First-principles data

We ran DFT-r2SCAN on LiCe₂CuO₂Te₂ in P4̄m2, No. 115 and found that its electrons per atom (filled shells, Ce 5d) is 1.3, its band centre from the valence band top (filled shells, Ce 5d) is -4.77 eV, its electrons per atom (filled shells, Ce 4f) is 1.2, its band centre from the valence band top (filled shells, Ce 4f) is -0.44 eV, its electrons per atom (filled shells, Cu 3d) is 9.9 and its band centre from the valence band top (filled shells, Cu 3d) is -2.74 eV.
When PdSnS4 in P2/m is calculated with DFT-HSE06, the computed least direct gap is 1.47 eV, the computed band gap with spin-orbit coupling is 1.01 eV and the computed least direct gap with spin-orbit coupling is 1.48 eV.
We ran r2SCAN+U+rVV10 on Rb3Cu2MnBr8 in P-3m1 and found that its volume is 31.5 Å³/atom.
We ran DFT-r2SCAN on LaRuGe₃ in I4mm, No. 107 and found that its elastic constant (C11) is 186 GPa, its elastic constant (C12) is 58.1 GPa, its elastic constant (C13) is 72.2 GPa, its elastic constant (C33) is 168 GPa, its elastic constant (C44) is 48.6 GPa and its elastic constant (C66) is 54.2 GPa.
We ran r2SCAN+U on Ba₂La₂NiTe₂O₁₂ in R3̄, No. 148 and found that its mean spins with what they induce (Ni) is 2 μB.
We ran DFT-r2SCAN on NiInS₂ in Cc, No. 9 and found that its mean Bader basin volume (Ni) is 13.6 Å³, its mean Bader basin volume (In) is 19.2 Å³ and its mean Bader basin volume (S) is 24.8 Å³.
When Hf₂Pd₉Ga in P4/mmm, No. 123 is calculated with DFT-r2SCAN, the mean Bader basin volume (Hf) is 12.3 Å³, the mean Bader basin volume (Pd) is 16.5 Å³ and the mean Bader basin volume (Ga) is 12.5 Å³.
We ran DFT-r2SCAN on Sc₃AuC in Imma, No. 74 and found that its interband ε2 (3 eV) is 11 and its interband ε2 (5 eV) is 10.